Simulation summary

r²SCAN gives the Hf-Nb-Ni compound HfNbNi₂ (C2/m, #12) a cell volume per atom of 15 Å^3/atom.
r²SCAN gives Mn₂IrPtAlSi (P2₁/m, #11) a spin-spiral energy gain over the lowest collinear state of 0.0 meV per magnetic atom, a twist rate of the spin spiral of 0 ° per nm, a deviation from collinearity of the nearest mutually rotated spins in the spin spiral of 0.00 degrees and a proportion of the spin-twist energy penalty cancelled by competing interactions of 30 %.
r²SCAN gives InGe2As (I-42d) a cell volume per atom of 26 Å^3/atom.
r²SCAN predicts that CoAlB₃O₇(OH) (P4̄3m, #215) has a cell volume per atom of 7 Å^3/atom.
r²SCAN predicts that K2Nb3SbO11 (P1) has a formation enthalpy of -2.5 eV per atom.
r²SCAN predicts that the magnesium boride Mg₇B (C2/m, #12) has a mass per unit volume of 1.82 g/cm³, an energy relative to competing phases of 84 meV per atom, a cohesive energy (E_coh) of 2.22 eV per atom and a DOS(EF) of 0.34 per eV per atom.
r²SCAN gives the strontium ruthenium oxide SrRu₂O₆ (Pnma, #62) a cell volume per atom of 12 Å^3/atom.
r2SCAN+rVV10 predicts that GeSb₂Se₆ (C2/c, #15) has a formation enthalpy of -0.2 eV per atom.
r²SCAN predicts that the lithium nickel copper nitride Li₆Ni₂CuN₃ (R3̄, #148) has an energetic preference for ferromagnetism over the lowest-lying alternative ordering of -12 meV per magnetic atom.
r2SCAN+U gives the magnesium manganese vanadium oxide Mg₃MnVO₅ (Cm, #8) a compression modulus of 168 GPa.
r²SCAN predicts that the calcium niobium oxide Ca₃NbO₅ (P2₁/c, #14) has a mass per unit volume of 4.14 g/cm³ and an energy relative to competing phases of 79 meV per atom.
r²SCAN gives the indium germanide In₅Ge₃ (P3̄m1, #164) a formation enthalpy of 0.0 eV per atom.